Calculated properties

amorphous SiO<sub>2</sub> surface with OH at an areal density of 4.1 nm⁻², surface O atom (bonded to Si, and to Hf of the adsorbate; 0.5 Å below the adsorbate-free surface's top heavy atom; one of 3 alike) beside the adsorbed product of the step O-H* + (O)2Hf(C5H5)(NMe2)* → (O)3Hf(C5H5)* + HNMe2 (earlier: HfCp(NMe2)3 binds at O-H and loses NMe2 as HNMe2, then the grafted group loses NMe2 as HNMe2 to another O-H), coverage 0.69 per nm² by HSE06 ΔSCF on r2SCAN+rVV10 geometries (remark: its lab check passed, but had no case like this; one small patch, and a learned potential made the glass; the surface is metastable, as it has a lower form; the product may have lower forms) -> core-level O 1s binding energy (from the vacuum level of the adsorbate-free surface, calibrated to one measured line) 537.07 eV, core-level O 1s binding-energy shift (relative to the substrate's own line) -1.10 eV